Within revPBE, Rb4BrF3 (No. 221) (remark: doubtful: the cell and its end members may not have kept one structure) is found to have an energy of mixing from RbF and RbBr in the Fm-3m structure of 144.5 meV/atom.
Rb2BrF (No. 123) was studied in revPBE (remark: doubtful: the cell and its end members may not have kept one structure), where its energy of mixing from RbF and RbBr in the Fm-3m structure equals 150.9 meV/atom.